Compound & Symmetry & System & Theory & Remark & Ionization potential [eV] \\
\hline
Be1 Mg1 Te4 Zn2 & #156 & (11-20) face, 8.5 Å thick & HISS & - & 6.22 \\
Mg2Cd3Te5 & Imm2 & (100) surface, 9.2 Å film & TPSS & - & 5.57 \\
Ge1 Hf1 O4 & #125 & (1 0 0) face, 5.1 Å thick & PBEsol & - & 7.38 \\
Ca1 Ir1 O4 & #14 & (0 1 0) face, 7.7 Å thick & HSE06 & doubtful: this k-mesh is coarse for a metal & 5.73 \\
Hf2 S10 Sn1 Zr2 & #12 & nanosheet, 2 ML & r²SCAN & - & 6.82 \\
Ga2AsSb & Pmn21 & (100) surface, 6.2 Å film & HISS & - & 5.40 \\
Mg2 N3 Ta1 & - & (100)-cut slab, ~10 Å slab cut parallel to the {11-20} planes of the hexagonal parent structure & LDA & - & 5.05 \\
As1 Ba1 Cu1 & #198 & (0 0 1) face, 9.9 Å thick & LDA & - & 3.25 \\
ordered InCl0.6I0.4 & #12 & (1 0 0) face, 19.0 Å thick & SCAN+rVV10 & - & 5.41 \\
FeOCl-type ZrNCl & - & nanosheet, 3 ML & r²SCAN+rVV10 & - & 6.75 \\
ordered GaSe0.5S0.5 & - & nanosheet & PBEsol & - & 6.02 \\
Hg2 Mg1 Te5 Zn2 & #119 & (1 0 0) face, 4.5 Å thick & PBEsol+D3 & - & 5.23 \\
K2PtCl6-type K2TiCl6 & - & (1 1 1) face, 22.5 Å thick & HISS & - & 8.25 \\
Bi2 Se3 & #167 & (0001) face, 6.5 Å thick & HSEsol & - & 5.30 \\
Hg2Zn3Se3Te2 & Cm & (010) surface, 6.3 Å film & r²SCAN & - & 5.55 \\
Al4 As2 In1 Sb3 & #8 & (0 1 0) face, 8.5 Å thick & HSE06 & - & 5.39 \\
As2 Ba1 Mn1 O8 & #12 & (1 0 0) face, 12.1 Å thick & HSE06 & not the ground state & 7.61 \\
Ga1 In3 N5 Sc1 & #160 & (11-20) face, 6.9 Å thick & HSE06 & - & 5.43 \\
Cl2 Ge1 Y2 & - & nanosheet & LDA & - & 4.73 \\
orthorhombic YInO3 & - & (1 0 0) face, 8.7 Å thick & PBEsol & - & 5.79 \\
S5 Se1 Sr6 & #12 & (0 1 0) face, 6.4 Å thick & r²SCAN+rVV10 & - & 3.84 \\
ordered ZnS0.8Te0.2 & #82 & (1 0 0) face, 4.3 Å thick & PBEsol+D3 & - & 5.52 \\
S6 Sn1 Ti1 Zr1 & - & neutral V_Sn in a sheet, calculated in a cell of 36 atoms & HSE06 & - & 6.96 \\
Hf1 S8 Ti2 Zr1 & - & Sn_Ti in a sheet, on 1 of 6 sublattice sites & PBEsol & - & 6.11 \\
Tl2PtCl5Br & I4mm & (100) surface, 10.4 Å film & PBEsol & - & 6.72 \\
PbSnS2 & C2/m & (010) surface, 4.1 Å film & LDA & - & 5.01 \\
GaAlN2 & Pna21 & (010) surface, 15.7 Å film & PBEsol & - & 5.96 \\
N2 S1 Th2 & #164 & (11-20) face, 4.0 Å thick & HSE06 & - & 4.44 \\
HgZn3SSe3 & Cm & (010) surface, 6.0 Å film & r²SCAN & - & 5.90 \\
Ga3 N2 P1 & #156 & (11-20) face, 8.5 Å thick & PBEsol & - & 4.93 \\
F6 Ru1 Tl1 & #166 & (11-20) face, 7.7 Å thick & r²SCAN & - & 8.36 \\
Rb2 Sn1 Sr1 Te4 & #121 & (0 0 1) face, 11.9 Å thick & EV93 & - & 4.77 \\